formula  space group  case  theory  remark  result
Sc2PtSi3  P21/m  (001) surface, slab: large  BEEF-vdW, on RPBE's structures  -  BEEF-vdW hydrogen adsorption energy E_ads -0.19 eV; E_ads of CH3 (BEEF-vdW) 0.22 eV; BEEF-vdW adsorption energy difference E_ads(H) − E_ads(CH3) -0.41 eV
PaPt3  P63/mmc  (0001) surface, slab: large  BEEF-vdW, on RPBE's structures  -  BEEF-vdW hydrogen adsorption energy E_ads 0.00 eV; BEEF-vdW sulfur adsorption energy E_ads -1.443 eV; BEEF-vdW adsorption energy difference (H minus S) 1.44 eV
CoNiSb2  P-3m1  (20-21) surface  BEEF-vdW, on RPBE's structures  -  BEEF-vdW hydrogen adsorption energy E_ads -0.19 eV; BEEF-vdW oxygen adsorption energy E_ads 0.87 eV; BEEF-vdW adsorption energy difference (H minus O) -1.06 eV
PdPt8  I4/mmm  (301) surface  BEEF-vdW, on RPBE's structures  -  BEEF-vdW hydrogen adsorption energy E_ads -0.32 eV; BEEF-vdW sulfur adsorption energy E_ads -1.80 eV; BEEF-vdW adsorption energy difference (H minus S) 1.48 eV
Li2NiSi  F-43m  (111) surface  BEEF-vdW, on RPBE's structures  -  BEEF-vdW hydrogen adsorption energy E_ads -0.26 eV; E_ads of CO (BEEF-vdW) -1.41 eV; BEEF-vdW adsorption energy difference E_ads(H) − E_ads(CO) 1.16 eV
CrMn2AlB4  Pmmm  (111) surface  BEEF-vdW, on RPBE's structures  -  BEEF-vdW hydrogen adsorption energy E_ads -0.33 eV
LuPt8  I4/mmm  (301) surface  BEEF-vdW, on RPBE's structures  -  BEEF-vdW hydrogen adsorption energy E_ads -0.42 eV; BEEF-vdW sulfur adsorption energy E_ads -1.75 eV; BEEF-vdW adsorption energy difference (H minus S) 1.32 eV
MoAlB MAB phase  -  (010) surface  BEEF-vdW, on RPBE's structures  -  BEEF-vdW hydrogen adsorption energy E_ads -0.65 eV; E_ads of CO (BEEF-vdW) -1.42 eV; BEEF-vdW adsorption energy difference E_ads(H) − E_ads(CO) 0.77 eV
AuAs2  C2/c  (100) surface  BEEF-vdW, on RPBE's structures  relaxed again to a volume 8% larger than its try's  BEEF-vdW hydrogen adsorption energy E_ads -0.12 eV; E_ads of OOH (BEEF-vdW) 3.33 eV; BEEF-vdW adsorption energy difference E_ads(H) − E_ads(OOH) -3.45 eV
Ni3Si  Pm-3m  (111) surface  BEEF-vdW, on RPBE's structures  -  BEEF-vdW hydrogen adsorption energy E_ads -0.73 eV; BEEF-vdW sulfur adsorption energy E_ads -1.71 eV; BEEF-vdW adsorption energy difference (H minus S) 0.99 eV
Zr2Se  Pnnm  (100) surface  BEEF-vdW, on RPBE's structures  -  BEEF-vdW hydrogen adsorption energy E_ads -1.20 eV
La2NiSi  Amm2  (001) surface  BEEF-vdW, on RPBE's structures  relaxed again to a c axis 11% longer than its try's  BEEF-vdW hydrogen adsorption energy E_ads -0.71 eV; BEEF-vdW sulfur adsorption energy E_ads -3.56 eV; BEEF-vdW adsorption energy difference (H minus S) 2.85 eV
Nb3AlC2  P63/mmc  (10-10) surface  BEEF-vdW, on RPBE's structures  -  BEEF-vdW hydrogen adsorption energy E_ads -0.51 eV; E_ads of OH (BEEF-vdW) -1.18 eV; BEEF-vdW adsorption energy difference E_ads(H) − E_ads(OH) 0.67 eV
SmFe2B6  Immm  (121) surface  BEEF-vdW, on RPBE's structures  -  BEEF-vdW hydrogen adsorption energy E_ads -0.74 eV; E_ads of CO (BEEF-vdW) -1.63 eV; BEEF-vdW adsorption energy difference E_ads(H) − E_ads(CO) 0.89 eV
SrNi2As2  I4/mmm  (103) surface  BEEF-vdW, on RPBE's structures  -  BEEF-vdW hydrogen adsorption energy E_ads 0.37 eV; BEEF-vdW sulfur adsorption energy E_ads -1.04 eV; BEEF-vdW adsorption energy difference (H minus S) 1.41 eV
orthorhombic copper germanium selenide  -  (010) surface  BEEF-vdW, on RPBE's structures  -  BEEF-vdW hydrogen adsorption energy E_ads 0.43 eV
Fe4CoAl2  R-3m  (11-20) surface  BEEF-vdW, on RPBE's structures  -  BEEF-vdW hydrogen adsorption energy E_ads -0.53 eV; BEEF-vdW sulfur adsorption energy E_ads -2.28 eV; BEEF-vdW adsorption energy difference (H minus S) 1.75 eV
Zr5CuSb3  P63/mcm  (10-10) surface  BEEF-vdW, on RPBE's structures  -  BEEF-vdW hydrogen adsorption energy E_ads -0.97 eV
Hf4N3  R3m  (10-11) surface  BEEF-vdW, on RPBE's structures  -  BEEF-vdW hydrogen adsorption energy E_ads -1.17 eV
beta-Mn-type Mo3Al2C  -  (110) surface  BEEF-vdW, on RPBE's structures  -  BEEF-vdW hydrogen adsorption energy E_ads -0.73 eV; BEEF-vdW nitrogen adsorption energy E_ads -1.10 eV; BEEF-vdW adsorption energy difference (H minus N) 0.37 eV
Ni3Ga7  Im-3m  (111) surface  BEEF-vdW, on RPBE's structures  -  BEEF-vdW hydrogen adsorption energy E_ads 0.04 eV; E_ads of CO (BEEF-vdW) -1.36 eV; BEEF-vdW adsorption energy difference E_ads(H) − E_ads(CO) 1.40 eV
Fe4Pt  I4/m  (121) surface, slab: large  BEEF-vdW, on RPBE's structures  -  BEEF-vdW hydrogen adsorption energy E_ads -0.42 eV; BEEF-vdW nitrogen adsorption energy E_ads -0.41 eV; BEEF-vdW adsorption energy difference (H minus N) -0.01 eV
monoclinic Nb6C5  C2/m  (131) surface  BEEF-vdW, on RPBE's structures  -  BEEF-vdW hydrogen adsorption energy E_ads -0.50 eV; E_ads of OH (BEEF-vdW) -0.87 eV; BEEF-vdW adsorption energy difference E_ads(H) − E_ads(OH) 0.37 eV
Mg2Pd5Cu  Pbam  (201) surface, slab: large  BEEF-vdW, on RPBE's structures  -  BEEF-vdW hydrogen adsorption energy E_ads -0.35 eV; BEEF-vdW sulfur adsorption energy E_ads -1.311 eV; BEEF-vdW adsorption energy difference (H minus S) 0.96 eV
Li2Ag4In3  C2/m  (100) surface  BEEF-vdW, on RPBE's structures  relaxed again to a volume 8% larger than its try's  BEEF-vdW hydrogen adsorption energy E_ads 0.42 eV; BEEF-vdW chlorine adsorption energy E_ads -1.38 eV; BEEF-vdW adsorption energy difference (H minus Cl) 1.80 eV
Ti8C4N  R-3m  (0001) surface, slab: large  BEEF-vdW, on RPBE's structures  -  BEEF-vdW hydrogen adsorption energy E_ads -1.29 eV
α-Ti2Se  -  (100) surface  BEEF-vdW, on RPBE's structures  -  BEEF-vdW hydrogen adsorption energy E_ads -1.22 eV
Au2TiAl  Fm-3m  (110) surface  BEEF-vdW, on RPBE's structures  -  BEEF-vdW hydrogen adsorption energy E_ads -0.22 eV; E_ads of CO (BEEF-vdW) -1.46 eV; BEEF-vdW adsorption energy difference E_ads(H) − E_ads(CO) 1.24 eV
Zr3Be2B4  C2/m  (310) surface  BEEF-vdW, on RPBE's structures  -  BEEF-vdW hydrogen adsorption energy E_ads -1.24 eV; E_ads of OH (BEEF-vdW) -2.57 eV; BEEF-vdW adsorption energy difference E_ads(H) − E_ads(OH) 1.33 eV
Sc3Ti5N8  R-3m  (01-12) surface  BEEF-vdW, on RPBE's structures  -  BEEF-vdW hydrogen adsorption energy E_ads 0.32 eV
Hf2TaN4  Fd-3m  (100) surface  BEEF-vdW, on RPBE's structures  -  BEEF-vdW hydrogen adsorption energy E_ads -0.67 eV
Ta3Ru5B2  P4/mbm  (100) surface  BEEF-vdW, on RPBE's structures  -  BEEF-vdW hydrogen adsorption energy E_ads -0.81 eV